First-principles data

cubic CrNi27Si26 in Pm-3m, cubic by r2SCAN meta-GGA (remark: the magnetic order is undecided) → net magnetic moment μ 0.08 Bohr magnetons per atom
orthorhombic AuGeTe in Pca21, orthorhombic by r2SCAN meta-GGA → net magnetic moment μ 0.00 Bohr magnetons per atom
monoclinic BiSbTe3 in P2/m, monoclinic by r2SCAN+rVV10 → net magnetic moment μ 0.00 Bohr magnetons per atom
orthorhombic HfNb2C3 in Immm, orthorhombic by r2SCAN meta-GGA → net magnetic moment μ 0.00 Bohr magnetons per atom
triclinic Ba7MgW8O32 in P1, triclinic by B3LYP → net magnetic moment μ 0.00 Bohr magnetons per atom
tetragonal BeZnGe2As4 in I-42m, tetragonal by r2SCAN+rVV10 → net magnetic moment μ 0.00 Bohr magnetons per atom
triclinic Pb16Zr15WO48 in P1, triclinic by r2SCAN meta-GGA → net magnetic moment μ 0.00 Bohr magnetons per atom
Al2CS in I-42d by r2SCANh → net magnetic moment μ 0.00 Bohr magnetons per atom